Simulation summary

Calculations on Ga4P3N [P-43m] with DFT-r2SCAN (remark: doubtful: it includes the strain energy of another functional's geometry) yield an enthalpy of mixing ΔH<sub>mix</sub> from the F-43m end members GaP and GaN of 165.5 meV/atom. With optB88-vdW, we obtain for Ga<sub>4</sub>PN<sub>3</sub> [P-43m] an enthalpy of mixing ΔH<sub>mix</sub> from the F-43m end members GaP and GaN of 202.5 meV/atom. With PBEsol+D3(BJ), we obtain for Ga<sub>2</sub>PN [P-4m2] (remark: doubtful: it includes the strain energy of another functional's geometry) an enthalpy of mixing ΔH<sub>mix</sub> from the F-43m end members GaP and GaN of 232.5 meV/atom.